Calculated properties

monoclinic Mo2VNb5 (space group C2, no. 5), ε_[100] = -4.5%, uniaxial by HSE => lowest optical phonon at the zone centre (negative if imaginary) 146.9 cm⁻¹
trigonal AlB2P2Sb (space group P3m1, no. 156) by GGA-PBEsol (remark: without LO-TO splitting) => highest zone-center phonon 705 cm-1